DFT results

## monoclinic Ba2TbWO6 (barium terbium tungsten oxide) (C2/m)
r2SCAN+U shifted to the HSE06 gap results
refractive index at 589 nm (nearly perpendicular to the ab plane): 2.24
refractive index at 589 nm (at 5° from b): 2.32
refractive index at 589 nm (at 10° from a): 2.33